r²SCAN-D4/SMD//B3LYP-D4 gives the breaking of the Si-O bond in a cluster model of SiO2, Si(OSiH3)2(OCH3)-OSiH3, on reaction with H3PO4 in the aqueous phase (3 additional explicit water molecules, 1 M etchant, associative mechanism) (remark: this method missed its lab check) a Gibbs energy ΔG of the post-reactive complex relative to the reactants at infinite separation (25 °C) of 23.3 kJ mol⁻¹.
r²SCAN+rVV10 predicts that a surface Si atom (bonded to 3 Si, and to Cl of the adsorbate; 0.3 Å above the adsorbate-free surface's top heavy atom) beside reacted BCl3 (split into BCl2 (on Si) and Cl (on Si)) on adsorbate-free Si(111) (2×2) surface with adatoms and rest atoms (at a coverage of 0.65/nm²) (remark: the real surface's full reconstruction is left out; other products may be lower) has a smallest bond length d(Si–Si) of 2.48 Å, a max. Si-Si bond distance of 2.51 Å and a d(Si–Cl_ads) of 2.07 Å.
rev-vdW-DF2 predicts that the band of the rock of CH3 bonded to Mo (the higher in wavenumber of 2 such; one mode per cell) at the reacting site after the step O-MoCl4* + AlMe3 → O-MoMeCl3* + AlMe2Cl (earlier: MoCl5 binds at O-H and loses Cl as HCl) on (101) surface of α-cristobalite SiO2 with 4.9 Q³ silanols/nm² (lateral cell size 1.6 nm²) (remark: such values missed their lab check in r2SCAN+rVV10; the product may have lower forms) has a harmonic wavenumber of 743 cm^-1.
PBEsol on r²SCAN geometries gives an extra Co atom in amorphous SiOₓ with x = 1.5 (mean over cells' lowest sites) (remark: not checked against measurements; the glass is a bond-switching model; this method may prefer other sites) a (0/+) donor level above the valence band of 0.69 eV.